Computed values

At the GGA-PBEsol level, Cd4Zn2SSe5 (space group #156) shows a c13 of 39.84 GPa, a c33 of 101.7 GPa, a c44 of 14.82 GPa, a polycrystalline Poisson's ratio ν (Hill average) of 0.356, a polycrystalline longitudinal sound velocity of 3.834 km s⁻¹ and an aggregate shear-wave velocity V_S of 1.812 km s⁻¹.
At the GGA-PBEsol level, AgCu2Al (space group #123) shows a c13 of 136.2 GPa, a c33 of 155.0 GPa, a c44 of 90.96 GPa, an unscreened plasma energy averaged over polarisation directions of 8.597 eV, an intraband plasma energy for polarisation parallel to the basal plane of 8.535 eV and a Drude plasma frequency for light polarized along c of 8.717 eV.